Q: What does r2SCAN+SOC give for the (100) surface of V2MoB4 (Immm, #71) (4.5 Å thin film)?
A: The density of states within about 0.2 eV of the Fermi level is 0.303 states/eV per atom.

Q: What does r2SCAN+D3(BJ) give for the (100) surface of Na3VBr6 (C2, #5) (6.7 Å thin film) (remark: doubtful: the cells may differ in a second way, such as a distortion that only some of them made, so their differences needn't come from the stated change)?
A: The electron affinity is 5.10 eV.

Task: estimate the WC result for ordered BaLaSb0.5As0.5 (Cmcm, #63) (remark: doubtful: it includes the strain energy of another functional's geometry).
Answer: energy of mixing from BaLaSb and BaLaAs in the I4/mmm structure 15.20 meV/atom

Q: What does HISS give for a neutral Ca_Sn center in CaLaInSn (F-43m, #216) (simulation box of 32 atoms)?
A: The density of states within about 0.4 eV of the Fermi level is 0.503 states/eV per atom.

Q: What does HSE06 give for a neutral Rh-on-Pt antisite (next to 4 Pt and 8 Rh) in Rh3Pt5 (C2) (32-atom cell, Pt-rich) (remark: doubtful: it includes the strain energy of another functional's geometry)?
A: The formation energy is -0.06 eV.

Q: What does MS-B86bl give for the (11-20) surface of MnPtGe (P-6m2) (8.5 Å film) (remark: doubtful: it includes the strain energy of another functional's geometry)?
A: The surface energy is 1.36 J/m².

Q: What does HSE06 give for a neutral Ta vacancy (site 1 of 3) in Ta6Nb2CN3 (P2/m) (24-atom cell)?
A: The density of states within about 0.4 eV of the Fermi level is 0.321 states/eV per atom.

Task: estimate the PBEsol result for a neutral Si vacancy in Y3NiGa3Si2 (P31m) (27-atom cell, from the pure elements).
Answer: formation energy 1.40 eV

Task: estimate the HSE06 result for the (100) surface of RbAgO2 (Cmcm, #63) (11.6 Å thin film).
Answer: mean distance to the nearest neighbour 2.175 Å, distance between the film's outermost nuclei 9.364 Å and shortest distance between two atoms 1.979 Å

Q: What does PBEsol give for TaMo8 (I4/mmm, #139)?
A: The volume is 15.5 Å³ per atom.

Q: What does HSE06 give for a neutral Va_O center (site 1 of 7) in Sr2V2O7 (P-1, #2) (simulation box of 44 atoms)?
A: The calculated widest gap near the Fermi level is 2.140 eV, the calculated gap between filled and empty levels is 2.140 eV, the net spin moment of the cell is 2 μB and the largest spin moment on one atom is 0.741 μB.

Q: What does PET-OMat-S+D3(BJ) (machine-learned potential) give for a neutral Ag_i center in Cs2ScAgF6 (Fm-3m, #225) (40-atom cell, chemical potentials of the pure elements)?
A: The formation energy is 3.48 eV.

Task: estimate the r2SCAN result for a neutral Sb vacancy in Au7AgSn2Sb2 (C2/m) (24-atom cell, from the pure elements) (remark: doubtful: it includes the strain energy of another functional's geometry).
Answer: formation energy 0.46 eV

Q: What does PBEsol give for a neutral V_Au center (site 4 of 6) in BaAu12 (C2/m, #12) (simulation box of 26 atoms)?
A: The mean outward shift of the defect site's first shell of neighbours is -0.036 Å and the largest shift of a host atom is 0.257 Å.

Task: estimate the vdW-DF2 result for a neutral O_i center in Cd3Zn4S4Se3 (R3m, #160) (simulation box of 42 atoms).
Answer: calculated widest gap near the Fermi level 0.644 eV and calculated gap between filled and empty levels 0.644 eV

Task: estimate the HSEsol result for Ti5Se4 (I4/m).
Answer: calculated band gap 0.00 eV

Task: estimate the LDA result for Al substituting for Co (6-fold site) in Ti4Co7Ge6 (Im-3m) (1 in 14) (remark: doubtful: it includes the strain energy of another functional's geometry).
Answer: substitution energy 2.73 eV

Q: What does r2SCAN+SOC give for the (100) surface of LaZn4 (Cmcm, #63) (9.4 Å thin film)?
A: The work function is 3.86 eV.

Q: What does r2SCAN give for a Zn_Mn center in Rb2NaMnF6 (I4/mmm, #139) (sublattice concentration 1/4) (remark: doubtful)?
A: The calculated widest gap near the Fermi level is 1.329 eV.

Task: estimate the rVV10 result for Se substituting for O (site 3 of 3) in α-MoO3 (Pnma) (4.17% Se) (remark: doubtful: the cells may differ in a second way, such as a distortion that only some of them made, so their differences needn't come from the stated change).
Answer: calculated widest gap near the Fermi level 0.794 eV and calculated gap between filled and empty levels 0.794 eV
Experimentally, undoped MoO3 (Pnma) has a band gap of 2.9 eV.

Q: What does r2SCAN give for RuCo (P3m1, #156)?
A: The lattice constant a is 2.635 Å and the lattice constant c is 20.52 Å.

Task: estimate the vdW-DF-C09 result for a neutral H interstitial in RbC (Pnma) (32-atom cell, Rb-rich) (remark: doubtful: it includes the strain energy of another functional's geometry).
Answer: formation energy 0.96 eV

Task: estimate the EV93 result for the (11-20) surface of Co4PtNi2 (R3m, #160) (6.4 Å thin film).
Answer: work function 4.00 eV

Task: estimate the r2SCAN result for the (001) surface of NpB12 (Fm-3m, #225) (3.7 Å thin film).
Answer: surface energy 3.84 J/m²

Task: estimate the PBEsol+SOC result for Ba3Ni2O6 (I4/mmm, #139).
Answer: density of states within about 0.4 eV of the Fermi level 0.678 states/eV per atom, largest spin moment on one atom 0.599 μB and largest orbital moment on one atom, in size 0.044 μB

Q: What does r2SCAN give for a Ca_Y center in AlB2-type YB2 (sublattice concentration 1/8)?
A: The lattice constant a is 3.296 Å, the lattice constant c is 3.879 Å, the mean distance from the doped site to its 12 nearest neighbours is 2.733 Å and the change in volume per atom is 0.142 %.

Q: What does HSE06 give for the (010) surface of ordered In0.5Ga0.5P (Cm, #8) (10.0 Å thin film)?
A: The mean distance to the nearest neighbour is 2.398 Å, the distance between the film's outermost nuclei is 8.585 Å and the shortest distance between two atoms is 2.320 Å.

Task: estimate the r2SCAN result for the (10-11) surface of SrCa8Bi6 (R-3, #148) (14.8 Å thin film).
Answer: calculated band gap 0.83 eV

Q: What does PET-OMat-S (machine-learned potential) give for Zr substituting for Ca (site 3 of 3) in 5H-CaAlSi (P-6m2) (1 in 15)?
A: The substitution energy is 0.32 eV.

Task: estimate the PET-OMat-S (machine-learned potential) result for a neutral Sb_i center in RbSbS2 (P-1, #2) (32-atom cell, chemical potentials of the pure elements).
Answer: formation energy 1.45 eV

Q: What does PBEsol give for Ba2MgP2 (Cmc21, #36)?
A: The electron effective mass is 0.44 electron masses.

Task: estimate the SCAN+rVV10 result for the (110) surface of Pd2Au2Ag3 (C2/m, #12) (7.3 Å thin film) (remark: doubtful: it includes the strain energy of another functional's geometry).
Answer: surface energy 1.67 J/m²